## AlCaGa<sub>2</sub>Mg [I-4m2, tetragonal]
r2SCAN results
ΔH<sub>f</sub>: -0.42 eV per atom

## Au<sub>3</sub>Ni<sub>4</sub> [C2/m, monoclinic], magnetic ordering: ferromagnetic
TM results
remark: doubtful: it includes the strain energy of another functional's geometry
ΔH<sub>f</sub>: 0.12 eV per atom

## RuRh2Al3 [P-3m1]
mBEEF results
remark: doubtful: it includes the strain energy of another functional's geometry
ΔH<sub>f</sub>: -1.21 eV per atom

## germanium diselenide [P6<sub>3</sub>/mmc, hexagonal]
optB88-vdW results
remark: doubtful: it includes the strain energy of another functional's geometry
ΔH<sub>f</sub>: 0.06 eV per atom
experiment: GeSe2 (phase not stated): formation enthalpy -93.2 kJ/mol (298.15 K)

## Al<sub>2</sub>As<sub>2</sub>Sr [R-3m, rhombohedral]
HSE06 results
remark: doubtful: it includes the strain energy of another functional's geometry
ΔH<sub>f</sub>: -0.80 eV per atom

## Ag<sub>3</sub>HfRh<sub>8</sub> [P3m1, trigonal]
r2SCAN+SOC results
ΔH<sub>f</sub>: -0.04 eV per atom

## AlBN<sub>2</sub> [P3m1, trigonal]
LDA results
remark: doubtful: it includes the strain energy of another functional's geometry
ΔH<sub>f</sub>: -0.69 eV per atom

## ordered Ba0.5Ca0.5SnO3 [P4/mmm, #123]
SevenNet-0 (machine-learned potential) results
ΔH<sub>f</sub>: -2.17 eV per atom

## GeNO<sub>2</sub>Y [I2<sub>1</sub>2<sub>1</sub>2<sub>1</sub>, orthorhombic]
HSE06 results
ΔH<sub>f</sub>: -1.92 eV per atom

## Se<sub>4</sub>WZr [Cmm2, orthorhombic]
r2SCAN+rVV10 results
ΔH<sub>f</sub>: -0.89 eV per atom

## stannite copper cadmium germanium selenide
r2SCAN results
ΔH<sub>f</sub>: -0.42 eV per atom

## CoSiTa [F-43m, cubic]
SevenNet-l3i5 (machine-learned potential) results
ΔH<sub>f</sub>: -0.47 eV per atom

## ClCsI<sub>5</sub>Nb [P1, triclinic]
PBEsol results
ΔH<sub>f</sub>: -1.03 eV per atom

## Sb4S3 [R-3m]
PET-OMat-S (machine-learned potential) results
remark: doubtful: it includes the strain energy of another functional's geometry
ΔH<sub>f</sub>: -0.11 eV per atom

## TiS2 [P63/mmc]
rSCAN results
remark: doubtful: it includes the strain energy of another functional's geometry
ΔH<sub>f</sub>: -1.36 eV per atom
experiment: TiS2 (hexagonal, P-3m1): formation enthalpy -407.1 kJ/mol (298 K)

## AuBa<sub>5</sub>Zn<sub>4</sub> [P4/mmm, tetragonal]
GAM results
ΔH<sub>f</sub>: -0.10 eV per atom

## Co<sub>2</sub>FeGa<sub>2</sub>Ir<sub>2</sub>Zn [Fmm2, orthorhombic]
MACE-MPA-0 (machine-learned potential) results
ΔH<sub>f</sub>: -0.24 eV per atom

## Hf2InGe [P4/mmm]
PBEsol results
ΔH<sub>f</sub>: -0.36 eV per atom

## CuLuSSe [C2/m, monoclinic]
AM05 results
remark: doubtful: it includes the strain energy of another functional's geometry
ΔH<sub>f</sub>: -1.23 eV per atom

## ordered Sn<sub>1.5</sub>Ge<sub>0.5</sub>N [P6<sub>3</sub>/mmc, hexagonal]
SOGGA11 results
ΔH<sub>f</sub>: 0.42 eV per atom

## CoPdTi<sub>6</sub> [I4/mmm, tetragonal]
r2SCAN results
ΔH<sub>f</sub>: -0.20 eV per atom

## GePdTe<sub>4</sub> [P2/m, monoclinic]
MS1 results
remark: doubtful: it includes the strain energy of another functional's geometry
ΔH<sub>f</sub>: -0.15 eV per atom

## Al<sub>3</sub>Ni<sub>2</sub>Pt [P3m1, trigonal]
r2SCAN results
ΔH<sub>f</sub>: -0.37 eV per atom

## Mg3Y2Co2 [Cmmm]
PBEsol results
ΔH<sub>f</sub>: -0.13 eV per atom